Computed values

We ran r2SCAN on the intermetallic FeNi6(100) surface in I4/mmm, No. 139 (3.7 Å film) and found that its surface energy σ is 2.48 J/m².
When the intermetallic MgTaRu2(110) surface in Fm-3m, No. 225 (4.4 Å film) is calculated with PET-OMAD-S (machine-learned potential), the surface energy σ is 2.18 J/m².
When the (11-20) surface of ScZr2Rh4Zn in R-3m (9.0 Å film) is calculated with PET-MAD-S 1.6 (machine-learned potential), the surface energy σ is 1.77 J/m².
When the intermetallic Mg6Sn5Bi(001) surface in Immm, No. 71 (7.2 Å film) is calculated with HSE06 (remark: doubtful: it includes the strain energy of another functional's geometry), the surface energy σ is 0.53 J/m².
We ran SevenNet-l3i5 (machine-learned potential) on the (100) surface of KNaNbOF5 in P4/nmm (8.9 Å film) and found that its surface energy σ is 0.26 J/m².
We ran r2SCAN on the Pb3SnS2Se2(110) surface in P4/mmm, No. 123 (6.0 Å film) and found that its surface energy σ is 0.12 J/m².
We ran r2SCAN+SOC on the intermetallic Ir3Rh3Pt(10-11) surface in R-3, No. 148 (11.2 Å film) (remark: doubtful: it includes the strain energy of another functional's geometry) and found that its surface energy σ is 2.72 J/m².
When the intermetallic Mg6Ir2Rh(0001) surface in P-3m1, No. 164 (8.4 Å film) is calculated with vdW-DF2 (remark: doubtful: it includes the strain energy of another functional's geometry), the surface energy σ is 0.87 J/m².
We ran AM05 on the intermetallic BaSrMgPd(11-20) surface in R3m, No. 160 (9.1 Å film) and found that its surface energy σ is 0.58 J/m².
We ran rMS-RPBEl on the intermetallic MgLa2Co2(010) surface in Immm, No. 71 (11.4 Å film) (remark: doubtful: it includes the strain energy of another functional's geometry) and found that its surface energy σ is 0.86 J/m².
We ran HSE06 on the intermetallic MgZr3Rh4(11-20) surface in R-3m, No. 166 (6.8 Å film) (remark: doubtful: it includes the strain energy of another functional's geometry) and found that its surface energy σ is 1.61 J/m².
We ran r2SCAN on a (010)-oriented surface of silver cadmium gallium selenide AgCd2GaSe4 in Cm, No. 8 (10.4 Å film) and found that its surface energy σ is 0.26 J/m².
When a (110)-oriented surface of barium scandium copper telluride BaScCuTe3 in P21/m, No. 11 (7.6 Å film) is calculated with SevenNet-l3i5+D3(BJ) (machine-learned potential), the surface energy σ is 0.54 J/m².
When a (001)-oriented surface of zirconium molybdenum germanide ZrMoGe in Pnma, No. 62 (16.6 Å film) is calculated with HSE06 (remark: doubtful: it includes the strain energy of another functional's geometry), the surface energy σ is 2.43 J/m².
We ran MACE-MPA-0 (machine-learned potential) on the intermetallic UPtSn(10-10) surface in P-62m, No. 189 (6.3 Å film) and found that its surface energy σ is 1.22 J/m².
We ran HSE06 on the (11-20) surface of Ti2Cr2CN3 in R-3m (7.4 Å film) (remark: doubtful: it includes the strain energy of another functional's geometry) and found that its surface energy σ is 2.94 J/m².
We ran vdW-DF2 on the (110) surface of BaLa8Ir4 in C2/m (12.3 Å film) (remark: doubtful: it includes the strain energy of another functional's geometry) and found that its surface energy σ is 0.95 J/m².
When a (110)-oriented surface of rubidium hafnium telluride Rb4HfTe4 in I-42m, No. 121 (20.9 Å film) is calculated with PET-MAD-S 1.6 (machine-learned potential), the surface energy σ is 0.24 J/m².
We ran PBEsol on the intermetallic Ni3Fe(0001) surface in P63/mmc, No. 194 (4.0 Å film) and found that its surface energy σ is 2.35 J/m².
When a (001)-oriented surface of hafnium niobium germanide HfNb2Ge in Cmcm, No. 63 (4.1 Å film) is calculated with r2SCAN, the surface energy σ is 2.29 J/m².
We ran HSE06 on a (11-20)-oriented surface of barium palladium phosphide BaPdP in P63/mmc, No. 194 (10.4 Å film) (remark: doubtful: it includes the strain energy of another functional's geometry) and found that its surface energy σ is 0.86 J/m².
When the intermetallic ZrTiPdIn(110) surface in P4mm, No. 99 (8.5 Å film) is calculated with rev-vdW-DF2 (remark: doubtful: it includes the strain energy of another functional's geometry), the surface energy σ is 1.55 J/m².
When the (11-20) surface of YScCu2Ga2 in P-3m1 (8.5 Å film) is calculated with HSE06 (remark: doubtful: it includes the strain energy of another functional's geometry), the surface energy σ is 1.61 J/m².
When a (100)-oriented surface of scandium zirconium telluride ScZrTe in P4/nmm, No. 129 (12.2 Å film) is calculated with r2SCAN, the surface energy σ is 1.09 J/m².
When a (001)-oriented surface of lithium copper titanium sulfide Li2Cu2TiS4 in I-42m, No. 121 (22.5 Å film) is calculated with LDA (remark: doubtful: it includes the strain energy of another functional's geometry), the surface energy σ is 0.59 J/m².
We ran HSE06 on the (110) surface of Ca2AuGa in Fm-3m (5.1 Å film) (remark: doubtful: it includes the strain energy of another functional's geometry) and found that its surface energy σ is 0.64 J/m².
When a (11-20)-oriented surface of lead tin sulfide PbSn2S3 in P-3m1, No. 164 (8.2 Å film) is calculated with LDA (remark: doubtful: it includes the strain energy of another functional's geometry), the surface energy σ is 0.38 J/m².
We ran MS-PBEl on the BaAsF(110) surface in Cmcm, No. 63 (8.5 Å film) (remark: doubtful: it includes the strain energy of another functional's geometry) and found that its surface energy σ is 0.51 J/m².
When a (100)-oriented surface of scandium indium gallium nitride Sc2In2GaN5 in C2/m, No. 12 (18.4 Å film) is calculated with BLYP (remark: doubtful: it includes the strain energy of another functional's geometry), the surface energy σ is 1.93 J/m².
When the Ca3CuN2O(110) surface in P4/mmm, No. 123 (9.8 Å film) is calculated with HISS (remark: doubtful: it includes the strain energy of another functional's geometry), the surface energy σ is 0.63 J/m².
When the intermetallic Sr2Au3Al6(10-10) surface in P-62m, No. 189 (13.7 Å film) is calculated with r2SCAN+SOC (remark: doubtful: it includes the strain energy of another functional's geometry), the surface energy σ is 1.03 J/m².
When the intermetallic PdCu4Zn5(110) surface in P4/mmm, No. 123 (6.3 Å film) is calculated with MACE-MPA-0 (machine-learned potential) (remark: doubtful: the cells may differ in a second way, such as a distortion that only some of them made, so their differences needn't come from the stated change), the surface energy σ is 1.01 J/m².